First-principles data

* a-InGaZnO4 cooled at a rate of 3 × 10¹² K/s, O atom (bonded to 1 In, 2 Ga and 1 Zn at 1.83 to 2.27 Å), defect-free, quenched sample 1: HSE06 on r²SCAN geometries (remark: such values missed their lab check; a learned potential made the glass) ¹⁷O QCC (C_Q) -2.78 MHz
* zinc-blende boron monophosphide (F-43m, no. 216), As atom occupying a B lattice site, neutral, 1e20 defects/cm³: PBEsol (partly with r²SCAN force constants) + T-matrix and Boltzmann transport (remark: the same calculation in r2SCAN missed its lab check; rough, as its electronic state depends on the k-points) κ_ph at 300 K for a 20 nm phonon-boundary scattering length 25.5 W/m·K, κ_ph at 300 K for a 100 nm phonon-boundary scattering length 53.6 W/m·K, κ_ph at 300 K for a 1000 nm phonon-boundary scattering length 82.9 W/m·K
* a-SiOₓ (x = 1.5, Si44O66 model), reaction Si-Si + NH3 → Si-NH2 + H-Si of one molecule with one Si-Si bond, at one 2.29 Å bond picked as typical, with the attacked Si bonded to 2 O and 2 Si, and the leaving Si to 1 O and 3 Si at angles of 101°, 104° and 110° to the bond, with the molecule beside it, before it reacts: r²SCAN+rVV10 (remark: the glass is a bond-switching model) Si–Si distance between the attacked center and the leaving atom 2.29 Å, Si(attacked)–N(molecule) distance 5.32 Å, N–H distance (N from the molecule, H the transferred atom) 1.02 Å, distance between the leaving-group silicon and the transferring hydrogen 5.46 Å
* a-In–Ga–Zn–O with cation ratio In:Ga:Zn = 1:1:2, H on metal at an O vacancy holding two H (charge +2): LAK on r²SCAN geometries (remark: such values missed their lab check, which had only other elements; a learned potential made the glass; some sites include a lasting rearrangement of the glass) ²H quadrupole coupling e²qQ/h (C_Q), average magnitude over 5 sites 0.050 MHz, ²H C_Q magnitude (min. of 5 sites) 0.034 MHz, unsigned quadrupolar coupling C_Q of the ²H nucleus, greatest value among 5 sites 0.069 MHz, ²H NQCC (C_Q) magnitude scatter (1σ, N = 5 sites) 0.013 MHz
* the gas-phase dissociation NiF(dmap)⁻ → NiF + dmap⁻, dmap: 1-dimethylamino-2-propoxo: ωB97M-V//ωB97X-D3(BJ) (remark: not checked against measurements) energy change on dissociation at 0 K 3.55 eV
* reaction WO2Cl2(g) + 5 SiH3CH3(g) → WSi2(s) + SiCl2(g) + 2 SiO(g) + 15/2 H2(g) + 5 CH3(g): ωB97M-V with measured sublimation enthalpies and rev-vdW-DF2's formation energy of the solid (remark: this method missed its lab check) change in enthalpy on reaction, ΔH, at 298 K 11.62 eV
* a-HfO2 with a surface OH coverage of 6.7 per nm², reaction [C4H9O3P]H* + Hf(OtBu)4 → [C4H9O3P]Hf(OtBu)3* + tBuOH (Hf(OtBu)4 = tetrakis(tert-butoxo)hafnium) at a full inhibitor layer of butylphosphonic acid (bound by BuPO3H2 + OH* → PC4H10O3* + H2O; 3.3 per nm²), less one molecule per cell,, 1.19 nm² cell: optB88-vdW//r²SCAN+rVV10 (remark: not checked against measurements; one patch of a glass that a learned potential made) E_TS − E(separated reactants) -0.85 eV
* reaction AlCpI2* → AlI2* + (Cp)* on Al/Co-terminated CoAl(110): harmonic transition-state theory on optB88-vdW//rev-vdW-DF2 (remark: the same calculation in rev-vdW-DF2 missed its lab check on barriers; a bond is so stretched that an adsorbate may be little more than its pieces; close to its periodic image, so may depend on the cell's size; the barrier may be far too high, as the path may not begin at the reactant's lowest pose; only an estimate, as no saddle converged) log10 of the forward rate coefficient in s⁻¹ at 200 °C 5.7, log10 of the forward rate coefficient in s⁻¹ at 300 °C 7.0, log10 of the forward rate coefficient in s⁻¹ at 400 °C 8.0
* clean (110) surface of molybdenum, bis(ethylcyclopentadienyl)ruthenium adsorbed on a full inhibitor layer of aniline (bound by aniline → C6H6N* + ½ H2; 2.6 per nm²), 1.54 nm² cell, gas at 10 Pa: transition-state theory on r²SCAN+rVV10 (remark: not checked against measurements; with estimated vibrations) base-10 logarithm of the equilibrium fractional coverage of the intact adsorbate at 250 °C, without reactions -7.4
* the gas-phase reaction Al(CH3CH(CH3)O)(CH3)2 + Si(OH)3(Si(OH)3) → Al(Si(OH)3)(CH3)2 + Si(OH)3(OCH(CH3)2), second reactant: a molecular model of an oxygen vacancy, which is an Si-Si bond; surface modeled: silica: ωB97M-V//ωB97X-D3(BJ) (remark: another of the model's groups binds in the highest saddle, which may lie too low) transmission coefficient κ (Eckart tunneling, highest TS, 100 °C) 1, transmission coefficient κ (Eckart tunneling, highest TS, 200 °C) 1, transmission coefficient κ (Eckart tunneling, highest TS, 300 °C) 1, transmission coefficient κ (Eckart tunneling, highest TS, 400 °C) 1
* monolayer WS2 on a polar monolayer of α-In2Se3-type Al2Se3, 2×2 on √3×√3 cells, rotated by 30°, the polar layer strained to fit, the polar layer's dipole towards WS2, which lies on its fourfold side: optB86b-vdW (remark: not checked against measurements) interlayer binding energy per unit area 19.04 meV/Å², vdW gap d_vdW (atomic plane to atomic plane) 3.430 Å, V(top vacuum) − V(bottom vacuum) 1.719 V
* tmm adsorbed on Al-terminated RuAl(100), tmm: trimethylenemethane: rev-vdW-DF2 (remark: this method missed its lab check) formation energy referenced to gas-phase CH4 and H2 2.56 eV
* PF3* → PF2* + F* on Ni/Si-terminated NiSi(111): harmonic transition-state theory on r²SCAN+rVV10//rev-vdW-DF2 (remark: the same calculation in rev-vdW-DF2 missed its lab check on barriers) log10 of the forward rate coefficient in s⁻¹ at 200 °C 4.9, log10 of the forward rate coefficient in s⁻¹ at 300 °C 6.2, log10 of the forward rate coefficient in s⁻¹ at 400 °C 7.2, log10 k_b (s⁻¹ per site, unit coverages) at 300 °C -4.3, log10 of the reactive sticking probability at 300 °C -0.9
* a-In–Ga–Zn–O with cation ratio In:Ga:Zn = 10:1:1, In atom (neighbours O at 2.10, 2.10, 2.10 and 2.10 Å; nearest metal Ga at 3.26 Å; 3.96 Å from the defect) at an O vacancy holding one H (charge 0; as H on metal; the missing O was bonded to 3 In; nearest metals In at 2.1 Å, In at 2.1 Å, In at 3.1 Å, In at 3.7 Å and Ga at 3.7 Å): r2SCAN (remark: not checked against measurements; a learned potential made the glass; it may ionize in a larger cell; this method's Ga and In couplings were 30 to 70% too small in two measured radicals; the isotropic part lacks core polarization; this form is never the stable one in HSE06) a_iso(¹¹⁵In) 191 MHz, ¹¹⁵In hyperfine interaction along the principal axis of weakest coupling 189 MHz, intermediate-magnitude principal value of the ¹¹⁵In hyperfine tensor 190 MHz, largest-magnitude principal value of the ¹¹⁵In hyperfine tensor 193 MHz
* alpha-quartz SiO2 (P3221), Al on Si's site next to interstitial Cu, charge +1, spin 1/2, about C1 symmetry, nucleus: O with 1 Si at 1.64 Å, 1 Al at 1.81 Å and 1 Cu at 1.99 Å, 1.99 Å from the atom with the most spin: PBEsol on HSE06 geometries ¹⁷O isotropic hyperfine coupling constant -42.0 MHz, A_dip(¹⁷O) (A∥ = A_iso + 2A_dip) -19.3 MHz, ¹⁷O quadrupole coupling constant 4.90 MHz, spin density integrated over the atom's Voronoi cell 0.114 electrons
* the reaction N(CH3)2* → CH3NCH2* + H* on Si/Ti-terminated C54-TiSi2(131) (axes a < b < c): optB88-vdW//rev-vdW-DF2 (remark: the same calculation in rev-vdW-DF2 missed its lab check) intrinsic activation energy of the surface step, from the adsorbed reactant 1.20 eV